Computed values

Crystal & Space group & Theory & Remark & ε(0) \\
\hline
Mg₄AsBr₅ & P6̄2m, No. 189 & GGA-PBEsol & - & 11.1 \\
Re₂AuAgO₈ & I4̄, No. 82 & GGA-PBEsol & doubtful & 12.0 \\
BiCo₄Zr₄Sb₃ & P4̄3m, No. 215 & GGA-PBE & doubtful & 28.6 \\
Y₄O₄TeSe & Cmmm, No. 65 & GGA-PBEsol & - & 32.4 \\
LiH₂N & Fddd, No. 70 & r2SCAN meta-GGA & - & 6.1 \\
SnGeF₄ & C222₁, No. 20 & GGA-PBE & doubtful & 20.3 \\
Be2Cd2Se3Te & Pmm2 & GGA-PBE & doubtful & 11.0 \\
Zn₄MgO₅ & Imm2, No. 44 & r2SCAN meta-GGA & - & 8.2 \\
InSc₂N₃ & C2/m, No. 12 & GGA-PBE & - & 51.9 \\
TiGe₂O₆ & C2, No. 5 & GGA-PBEsol & - & 6.7 \\
SnTiZrSiO₈ & I4̄m2, No. 119 & GGA-PBE & - & 54.3 \\
SiGe₅N₈ & R3̄m, No. 166 & GGA-PBEsol & - & 14.9 \\